Simulation summary

Ba2TiMnO6 [Fm-3m] / DFT (r2SCAN) (remark: not the ground state) / net spin moment: 0.3 μ_B/atom
orthorhombic MnFePtNi [Pmmm, #47], +0.8% (010) biaxial strain / DFT-PBE / net spin moment: 1.8 μ_B/atom
cubic W₆Co₁₆Ge₆Si [Fm3̄m, #225] / DFT-PBE / net spin moment: 0.0 μ_B/atom
FeNbO2Se2 [P2/m], spins ferromagnetic / DFT (r2SCAN) / net spin moment: 0.7 μ_B/atom
tetragonal Ca₃SbVO₇ [I4mm, #107] / DFT (LDA) / net spin moment: 0.1 μ_B/atom
tetragonal LaMnZn₂ [P4/mmm, #123], antiferromagnetic order between adjacent (100) planes / PW91 / net spin moment: 0.0 μ_B/atom
tetragonal K₂CuFeH₆ [P4/mmm, #123] / DFT-PBE / net spin moment: 0.2 μ_B/atom
CoNi3V8 [Pm-3m] / PW91 / net spin moment: 0.0 μ_B/atom
VMoSe2Te2 [P3m1] / PBE+D3(BJ) / net spin moment: 0.1 μ_B/atom
tetragonal NiCu₂Ag [P4/mmm, #123], lattice fixed to that of NiCu₂Zn / DFT-PBE / net spin moment: 0.0 μ_B/atom
MnBiSbTe₄, sheet, both in-plane lattice constants changed by +3.6% / hybrid DFT (HSE06) / net spin moment: 0.7 μ_B/atom
orthorhombic MnZn₃ [Cmmm, #65], lattice fixed to that of MnCu₃ / DFT-PBEsol / net spin moment: 0.5 μ_B/atom
orthorhombic LiCr₃O₈ [Pnnm, #58], FM state / AM05 / net spin moment: 0.2 μ_B/atom
orthorhombic La₃TiAl₂O₉ [Cmmm, #65], -0.8% (001) biaxial strain / DFT-PBEsol / net spin moment: 0.1 μ_B/atom
hexagonal CoCu [P6₃/mmc, #194] / r2SCAN+rVV10 / net spin moment: 0.9 μ_B/atom
orthorhombic NaNiSi₂O₆ [C222, #21] / DFT (r2SCAN) / net spin moment: 0.0 μ_B/atom